First-principles data

- wurtzite aluminium nitride, pair made of aluminum-site titanium and aluminum-site lithium, spin-1/2 center with charge -2, near-Cs symmetry: PBEsol on HSE06 geometries net spin on all the Al atoms 0.10 electrons, net spin on all the Li atoms 0.01 electrons, net spin on all the N atoms 0.10 electrons, net spin on all the Ti atoms 0.79 electrons
- HfSiO4 in I41/amd, Al on Si's site next to Al on Si's site, charge -1, spin 1/2, about Cs symmetry: DD-PBE0 on HSE06 geometries (remark: this charge is never the stable one) net spin on all the Al atoms -0.01 electrons, net spin on all the Hf atoms -0.02 electrons, net spin on all the O atoms 1.03 electrons, net spin on all the Si atoms 0.00 electrons
- θ-Al2O3 in C2/m, Ga on Al's site next to a vacancy of O, charge +1, spin 1/2, on the Al site with 4 O at a mean 1.77 Å and the O site with 3 Al at a mean 1.83 Å, about Cs symmetry: HSE06 (remark: this charge is never the stable one) net spin on all the Al atoms 0.17 electrons, net spin on all the Ga atoms 0.48 electrons, net spin on all the O atoms 0.35 electrons